DFT results

α-germanium telluride, Ta-for-Ge substitution / r²SCAN+rVV10 (remark: this charge state isn't settled) / nearest-neighbour Ta–Ge distance, charge state -1 2.67 angstrom / off-centre displacement of the Ta atom at charge -1 2.82 angstrom
K<sub>6</sub>ZnBi<sub>5</sub> (Pmmn), r2SCAN cell and atomic positions, with b > c > a / r²SCAN + Boltzmann transport with a constant mean free path (remark: not checked against measurements; without dispersion, so weakly bound layers or chains may lie too far apart; its Fermi surface is small, so slight doping could change this greatly) / Δρ<sub>⊥</sub>/ρ<sub>0</sub> (orbital, averaged over three axes, Bλ = 100 T·nm) 1.9 % / Δρ<sub>⊥</sub>/ρ<sub>0</sub> (orbital, averaged over three axes, Bλ = 1000 T·nm) 100 % / orbital contribution to the longitudinal magnetoresistance at Bλ = 100 T nm, averaged over x, y and z 1.5 % / orbital contribution to the longitudinal magnetoresistance at Bλ = 1000 T nm, averaged over x, y and z 44 %